{"formula": "SnO", "sg": "Pmn21", "case": "S on O's site, in the growth that favours it most", "xc": "r2SCAN+rVV10 with HSE06 band edges", "defect formation energy at mid-gap [eV]": 0.51}
{"formula": "tetragonal LiCa2C3H", "sg": "P4/mbm", "case": "hydrogen vacancy, in the growth limit that most favours this defect", "xc": "r2SCAN with HSE06 band edges", "defect formation energy at mid-gap [eV]": 0.20}